At the rev-vdW-DF2 level, the band of the O-H stretch of OH bonded to Hf and Si (one mode per cell) at the reacting site before the step O-H* + O-Hf(OMe)3* → (O)2Hf(OMe)2* + MeOH (earlier: Hf(OMe)4 monomer binds at O-H and loses OMe as MeOH) on amorphous SiO2 surface with 4.1 OH groups per nm² (lateral cell size 1.5 nm²) (remark: not checked against measurements; one small patch, and a learned potential made the glass) shows an infrared band strength per cell for out-of-plane polarisation of 4.7 km/mol.
At the rev-vdW-DF2 level, the band of the Si-H stretch of SiH bonded to Ge and two Si (one mode per cell) beside the reacting site before the step SiH2Cl2(g) → SiH2Cl* + Cl* (at two bonded surface atoms (bare Si and bare Ge)) on Si(110) surface with all other sites capped by H (lateral cell size 1.3 nm²) (remark: not checked against measurements) shows an infrared band strength per cell for out-of-plane polarisation of 5.7 km/mol.
According to rev-vdW-DF2, the band of the wag of NH2 bonded to Hf (mixed with the bend of NH bonded to Hf and Si; one mode per cell) at the reacting site after the step N-H* + N-Hf(NH2)3* → (N)2Hf(NH2)2* + NH3 (earlier: HfCl4 binds at N-H and loses Cl as HCl, then NH3 replaces the grafted group's Cl with NH2, releasing HCl (three times)) on β-Si3N4(0001) with 6.0 NH2 and 6.0 NH per nm² (1.5 nm² cell) (remark: not checked against measurements; the product may have lower forms; less sure, as it couples to atoms that were held) has an infrared band strength per cell for out-of-plane polarisation of 1.4 km/mol.